1. FeHf$_{2}$N$_{5}$Zr [Cm, No. 8]: DFT-r2SCAN total magnetic moment per atom 0.0 μB/atom
2. H$_{5}$In$_{2}$O$_{10}$Tl$_{3}$ [Pm, No. 6]: r2SCAN+rVV10 total magnetic moment per atom 0.0 μB/atom
3. As$_{6}$Ge$_{3}$S [C2/m, No. 12]: r2SCAN+rVV10 calculated density 4.90 g/cm³, energy relative to competing phases 23 meV atom⁻¹, crystal binding energy relative to isolated atoms 3.45 eV atom⁻¹, total density of states (TDOS) at E$_{F}$ 0.00 per eV per atom
4. Ga$_{2}$InLaO$_{6}$ [Pnma, No. 62]: DFT-r2SCAN E$_{f}$ -2.4 eV atom⁻¹
5. AlBaCdF$_{7}$ [Cmce, No. 64]: DFT-r2SCAN total magnetic moment per atom 0.0 μB/atom
6. Zn4MnO5 [R3m]: r2SCAN+U min(E$_{non}$-FM) − E$_{FM}$ -134 meV per magnetic atom
7. BaO$_{3}$Os [P6$_{3}$/mmc, No. 194]: DFT-r2SCAN total magnetic moment per atom 0.0 μB/atom
8. Cu$_{3}$MoO$_{3}$ [P2$_{1}$/m, No. 11]: DFT-r2SCAN V/N 13 Å3/atom